{"compound": "calcium tin fluoride (CaSnF6)", "space_group": "#225", "system": "(110) slab, 2 F termination above CaSnF2", "method": "r²SCAN", "filled surface states above valence top [eV]": 1.73, "tensile surface stress averaged over directions [N/m]": 0.1}
{"compound": "CaBiO(PO4)", "space_group": "#2", "system": "(010) slab, O termination above P", "method": "r²SCAN", "filled surface states above valence top [eV]": 0.23, "empty surface states below conduction bottom [eV]": 0.51, "tensile surface stress averaged over directions [N/m]": 1.6}
{"compound": "calcium nickel oxide (Ca3Ni2O7)", "space_group": "#36", "system": "(110) slab, O (out of CaO) termination above Ca (out of CaO) and O", "method": "r²SCAN", "filled surface states above valence top [eV]": 0.11, "tensile surface stress averaged over directions [N/m]": 0.8}
{"compound": "BaZn2Si2O7", "space_group": "#63", "system": "(111) slab, Ba termination above 2 O", "method": "r²SCAN", "filled surface states above valence top [eV]": 0.14, "tensile surface stress averaged over directions [N/m]": -0.2}
{"compound": "SnVO(PO4)", "space_group": "#2", "system": "(010) slab, half a layer of O termination above V", "method": "r2SCAN+U", "filled surface states above valence top [eV]": 0.17, "tensile surface stress averaged over directions [N/m]": -0.1}
{"compound": "C14H14Cl2N4Pb", "space_group": "#13", "system": "(102) slab, H termination above H and CH2Cl", "method": "r2SCAN+rVV10", "filled surface states above valence top [eV]": 0.15, "empty surface states below conduction bottom [eV]": 0.20, "tensile surface stress averaged over directions [N/m]": 0.1}
{"compound": "chalcopyrite CaGeN2", "system": "(100) slab, N termination above half a layer of N and Ca2Ge2", "method": "r²SCAN", "filled surface states above valence top [eV]": 1.39, "empty surface states below conduction bottom [eV]": 1.75, "tensile surface stress averaged over directions [N/m]": 0.5}
{"compound": "copper oxide (Cu2O)", "space_group": "#141", "system": "(112) slab, Cu termination above O", "method": "r²SCAN", "filled surface states above valence top [eV]": 0.12, "tensile surface stress averaged over directions [N/m]": 0.9}
{"compound": "BaMnAsF", "space_group": "#129", "system": "(101) slab, As termination above MnF", "method": "r²SCAN", "filled surface states above valence top [eV]": 0.20, "tensile surface stress averaged over directions [N/m]": 0.3}
{"compound": "KTlO2", "space_group": "R-3m", "system": "(10-14) surface, ending in O over KTl", "method": "r²SCAN", "filled surface states above valence top [eV]": 0.18, "tensile surface stress averaged over directions [N/m]": 1.9}
{"compound": "barium lanthanum indium oxide (BaLa2In2O7)", "space_group": "#136", "system": "(101) slab, LaO2 termination above InO", "method": "r²SCAN", "filled surface states above valence top [eV]": 0.27, "empty surface states below conduction bottom [eV]": 0.91, "tensile surface stress averaged over directions [N/m]": 0.2}
{"compound": "ZnTa2N4", "space_group": "Fd-3m", "system": "(110) surface, ending in half a plane of N over half a plane of Ta, half a plane of N and ZnTaN2", "method": "r²SCAN", "filled surface states above valence top [eV]": 0.16, "tensile surface stress averaged over directions [N/m]": -1.9}